DFT results

compound; symmetry; system; method; direction-averaged lattice thermal conductivity κ_lat at 300 K from the HSE06 phonon BTE [W/mK]; smallest principal value of the HSE06 BTE lattice thermal conductivity tensor at 300 K [W/mK]; HSE06 Boltzmann-transport lattice thermal conductivity anisotropy (highest/lowest direction) at 300 K; average phonon linewidth as a percentage of frequency at 300 K from a BTE calculation at the HSE06 level [%]; relative coherence contribution to the lattice thermal conductivity at 300 K (BTE, HSE06) [%]; measured
wadsleyite (Mg2SiO4); Imma, No. 74; temperature: 300; Boltzmann equation in the hybrid HSE06; 18.14; 15.72; 1.41; 0.87; 4.79; Mg2SiO4 (forsterite, Pnma): thermal conductivity 5.15 W/(m K) (295 K)